Simulation summary

low-density non-crystalline InGaZnO₄ (mass density 5.53 g/cm³), In atom (bonded to 5 O; 3.38 Å from the defect) at interstitial H (charge -1; as H on metal; nearest metals Zn at 1.6 Å, Zn at 1.7 Å, In at 3.2 Å, In at 3.4 Å and Zn at 3.4 Å) by HSE06 on r²SCAN geometries (remark: such values missed their lab check, which had only other elements; a learned potential made the glass; usually not the lowest form at this charge) => quadrupole coupling constant C_Q of ¹¹⁵In 312 MHz
zirconium germanide (ZrGe₂) [Cmcm, no. 63], axes c < a < b by r²SCAN + Boltzmann transport with electron-phonon scattering (remark: this method missed its lab check on Hall coefficients for a constant mean free path; so anisotropic that a polycrystal's value can lie far from the mean) => ordinary Hall effect (OHE) coefficient in a weak a-axis magnetic field at 295 K (negative for electrons) -31.2 ×10⁻¹⁰ m³/C, normal Hall coefficient at 295 K (low field along b, negative for n-type conduction) -2.50 ×10⁻¹⁰ m³/C, normal Hall coefficient at 295 K in a weak magnetic field parallel to c (negative for n-type conduction) -36.5 ×10⁻¹⁰ m³/C, ordinary Hall coefficient R_0 in the weak-field limit at 295 K, averaged over directions (negative for electron-like carriers) -23.4 ×10⁻¹⁰ m³/C, lattice-scattering-limited Hall mobility at 295 K based on averages over directions 89 cm² V⁻¹ s⁻¹
a-SiO₂ with a surface Si-CH₃ concentration of 4.1 × 10¹⁴ cm⁻², etch step (*O)2Si(CH3)2 + H2O(g) → (*O)2Si(CH3)(OH) + CH4(g) (H2O replacing CH3), at the Si that starts bonded to O at 1.64, O at 1.65, C at 1.84 and C at 1.85 Å, whose 1.85 Å bond breaks, 1.45 nm² cell by r²SCAN+rVV10 (remark: not checked against measurements; may include the release of crowding strain; one patch of a glass that a learned potential made; one site of one small amorphous model) => E(separated products) − E(separated reactants) -1.23 eV, energy of the adsorbed products relative to the separated reactants -1.50 eV
a-HfO₂ surface, no adsorbates, reaction Hf(acnac)* + Hacnac(g) → Hf(acnac)2* + H* (on O) (acnac = 4-iminopent-2-en-2-olate) at a top Hf atom (originally bonded to 5 O), 1.19 nm² cell by HSE06-D3(BJ)//r²SCAN+rVV10 (remark: not checked against measurements; a state may be metastable; one patch of a glass that a learned potential made) => energy change on ligand uptake -0.88 eV
Ru(cyclo[C(CH2)CHCHCHCH]) adsorbed on Ru(0001) by rev-vdW-DF2 => q_Bader(ads) -0.18 e, work function change upon adsorption at one adsorbate per 1.02 nm² -1.01 eV, highest harmonic wavenumber of the adsorbate 3159 cm⁻¹
InMe3 adsorbed on fluorinated α-Al2O3(0001), with 15.3 bridging F per nm², coverage 0.73 per nm², intact by RPBE-D3//r²SCAN+rVV10 (remark: not checked against measurements) => adsorption energy, defined as E(adsorbate/surface) − E(surface) − E(free adsorbate) -0.48 eV
w-AlN, (C_N–Va_Al) defect complex, charge -1, spin 1/2, about Cs symmetry, nucleus: N with 3 Al at 1.87 to 1.89 Å, with the most spin by HSE (remark: this charge is never the stable one) => p-orbital spin population in the atom's PAW sphere 0.501 electrons
6.25 cat.% La + 6.25 cat.% Sc co-doped tetragonal Hf₀.₅Zr₀.₅O₂ (P42/nmc) with compensating O vacancies on 3.12% of O sites, stress-free, one quasi-random Hf14Zr14La2Sc2O62 cell by r²SCAN (remark: the same calculation in r2SCAN+rVV10 missed its lab check; the polar phase is strongly distorted) => relative energy with respect to the ferroelectric Pca2_1 phase 2.8 meV per formula unit